DFT results

Compound & Symmetry & Method & Average DOS within approximately ±0.4 eV of the Fermi level [states/eV per atom] \\
\hline
Hf6Zr2Mn & P-62m & r²SCAN & 1.076 \\